Simulation summary

compound  system  functional  remark  E_rel with respect to O_ads [eV]
subsurface interstitial O under the Mo/Si-terminated tetragonal MoSi2(110) surface  the most weakly bound atom of an adsorbed layer of 9.3 O atoms/nm² (5 per cell), with the others left on the surface, most stable site up to 2.15 Å deep  BEEF-vdW on rescaled rev-vdW-DF2 geometries  the same calculation in rev-vdW-DF2 missed its lab check on pure metals; metastable, as a structure with a displaced host atom lies lower  0.74
subsurface O interstitial at the Si-terminated ZrSi2(021) surface  axes c < a < b, the most weakly bound atom of an adsorbed layer of 9.8 O atoms/nm² (6 per cell), with the others left on the surface, most stable site up to 2.58 Å deep  RPBE on rescaled rev-vdW-DF2 geometries  the same calculation in rev-vdW-DF2 missed its lab check on pure metals; metastable, as a structure with a displaced host atom lies lower  0.67
subsurface interstitial O under the Al/Ru-terminated RuAl(110) surface  the most weakly bound atom of an adsorbed layer of 5.3 O atoms/nm² (4 per cell), with the others left on the surface, most stable site up to 2.15 Å deep  rev-vdW-DF2  this method missed its lab check on pure metals  1.49